Simulation summary

Calculations on CrCo₂ZnN (P4/mmm) with r2SCAN with spin–orbit coupling yield a magnetocrystalline anisotropy constant of -2.94 MJ/m³ and a magnetocrystalline anisotropy (MCA) of -0.33 meV per magnetic atom.